{"formula": "fluorinated (111)-oriented slab of bixbyite In₂O₃ with 3.4 × 10¹⁴ fluorine atoms per cm²", "case": "ligand transfer F* + Si(CH3)3(NMe2) → NMe2* + SiF(CH3)3, which hands NMe2 to a top In atom (originally bonded to 3 O and 3 F), surface unit cell of 1.78 nm²", "xc": "r2SCAN+rVV10", "Bader charge of the reacting In atom at the transition state [e]": 1.89, "Bader charge of the reacting F atom at the transition state [e]": -0.88, "Bader charge of the reacting Si atom at the transition state [e]": 2.98, "Bader charge of the reacting N atom at the transition state [e]": -1.22}
{"formula": "otherwise clean InP(001)-2×4 with mixed dimers", "case": "reaction C2H5* + H* → C2H6(g) (recombinative desorption) at the two atoms of one dimer (In-C2H5 and P-H), 2.77 nm² cell", "xc": "r2SCAN+rVV10", "remark": "the surface rearranged as it relaxed", "Bader charge of the reacting In atom at the transition state [e]": 0.56, "Bader charge of the reacting P atom at the transition state [e]": -0.79, "Bader charge of the reacting H atom at the transition state [e]": 0.08, "Bader charge of the reacting C atom at the transition state [e]": -0.32}
{"formula": "clean InN(10-10)", "case": "reaction SiH4(g) → SiH3* + H* (dissociative adsorption; SiH3 goes to the N atom and H to the In atom) at two bonded surface atoms (bare In and bare N), 1.61 nm² cell", "xc": "r2SCAN+rVV10", "Bader charge of the reacting In atom at the transition state [e]": 1.50, "Bader charge of the reacting N atom at the transition state [e]": -1.51, "Bader charge of the reacting Si atom at the transition state [e]": 2.77, "Bader charge of the reacting H atom at the transition state [e]": -0.69}
{"formula": "amorphous InGaZnO4 with 6.9 OH per nm²", "case": "etch step *In + *OH + HF(g) → *In-F + H2O(g) (HF turning OH into H2O, with its F going to In), 1.16 nm² cell", "xc": "r2SCAN+rVV10", "remark": "one patch of a glass that a learned potential made; the saddle covers only a later part of the step; the surface is metastable, as it has a lower form", "Bader charge of the reacting In atom at the transition state [e]": 2.00, "Bader charge of the reacting Zn atom at the transition state [e]": 1.33, "Bader charge of the reacting O atom at the transition state [e]": -1.26, "Bader charge of the reacting F atom at the transition state [e]": -0.82, "Bader charge of the reacting H atom at the transition state [e]": 0.66}